Al-doped Σ3 (112)[1$\bar{1}$0] symmetric tilt grain boundary in bcc W (solute concentration at the boundary of 1 atom/0.74 nm²) was studied in PBEsol (remark: only its sign in r2SCAN was checked against measurements), where its Rice-Wang change in work of separation per solute atom, solute at its most stable site on either fracture surface (negative if embrittling) equals -1.22 eV.

Within PBEsol, Na at the Σ3 symmetric tilt boundary with (111) boundary plane and [1$\bar{1}$0] tilt axis in fcc Cu (solute concentration at the boundary of 1 atom/0.66 nm²) (remark: only its sign in r2SCAN was checked against measurements) is found to have a Rice-Wang change in work of separation per solute atom, solute at its most stable site on either fracture surface (negative if embrittling) of -2.69 eV.

Within r²SCAN, Ga at the Σ9 symmetric tilt boundary with GB plane (114) and tilt axis [1$\bar{1}$0] in bcc Mo (solute concentration at the boundary of 1 atom/0.84 nm²) (remark: only its sign was checked against measurements) is found to have a Rice-Wang embrittlement energy per solute atom, signed negative for embrittlers and positive for cohesion enhancers, solute not redistributed after cleavage of -0.99 eV and a change in the Griffith work of interfacial separation due to the solute (solute left at the site where cleavage finds it) of -0.19 J/m².